{"compound": "ScAl3S4F4", "space_group": "P3m1", "system": "with the lattice vectors of Al3GaS4F4", "method": "rVV10", "bulk elastic modulus [GPa]": 40}
{"compound": "SrCF", "space_group": "C2/m", "system": "(001) in-plane biaxial strain of -3%", "method": "PET-MAD-S 1.6 (machine-learned potential)", "strain-induced change in total energy [meV atom⁻¹]": 10.45, "mean in-plane stress (negative in compression) [GPa]": -3.281}